LiAgI2 in I41/amd, #141 by r2SCAN => electronic dielectric permittivity ε_el (r2SCAN meta-GGA) 5.03